AlGe(001) surface in P-1; DFT-r2SCAN; workfunction 4.1 eV
La5Sb4Te(001) surface in Immm; r²SCAN+rVV10; workfunction 2.9 eV